DFT results

At the GGA-PBEsol level, a (010)-oriented surface of CrB-type ZrSi (film thickness 4.9 Å) shows a mean density of states in a window of roughly ±0.2 eV centred on EF of 0.508 states/eV per atom.
According to PBE+D4, the (110) surface of KI (Pm-3m) (12.3 Å film) (remark: doubtful: it includes the strain energy of another functional's geometry) has a surface formation energy of 0.19 J m⁻². Experimentally, KI (Fm-3m) has a surface energy of 0.139 J/m² ((001) face, extrapolated to 0 K, cleavage or contact angle).
According to LDA+U, rhombohedral Al1 As1 Bi1 Fe1 O6 (R3, No. 146) has a maximum spin magnetic moment on a single atom of 4.259 μ_B.
According to GGA-PBEsol, a (100)-oriented surface of tetragonal B2 C1 Lu1 Ni2 (I4/mmm, No. 139) (film thickness 3.4 Å) has a mean density of states in a window of roughly ±0.2 eV centred on EF of 0.509 states/eV per atom.
According to GGA-PBEsol, TiNiSi4 (R-3m) has a lattice parameter along the a axis of 3.642 Å, a cell length c of 22.63 Å, a mass per unit volume of 4.195 g/cc, an average nearest-neighbor distance of 2.352 Å and a min. internuclear distance of 2.283 Å.
At the GGA-PBEsol level, Ga replacing Hg (Ga_{Hg}) in trigonal ordered Cd₀.₅Hg₀.₅Te (P3m1, No. 156) (on 1 of 9 sublattice sites) shows a lattice parameter along the a axis of 4.614 Å, a cell length c of 7.461 Å, a ⟨dNN⟩ (dopant site, 4-fold coordination) of 2.694 Å and a change in average atomic volume of -0.318 %.
At the rev-vdW-DF2 level, As replacing S (As_{S}) (site 3 of 3) in trigonal Hf1 S3 Te1 Zr1 (P3m1, No. 156) (As doping level: 8.33%) shows a mean density of states in a window of roughly ±0.4 eV centred on EF of 0.240 states/eV per atom.
According to r²SCAN+D3(BJ)-ATM, a (100)-oriented surface of monoclinic Nb1 Ta5 (P2/m, No. 10) (film thickness 5.7 Å) has a calculated band gap of 0.00 eV.